First-principles data

Sc4Se3Si (No. 139) by PBEsol → formation energy -1.51 eV atom⁻¹
NaIn4 (I4/mmm) by r2SCAN → formation energy -0.16 eV atom⁻¹
Ba3LaSi4 (No. 25) by r2SCAN → formation energy -0.55 eV atom⁻¹
CdO (F-43m) by HSE06 → formation energy -1.00 eV atom⁻¹; vs measured: CdO (fcc, Fm-3m): formation enthalpy -258.2 kJ/mol (298 K)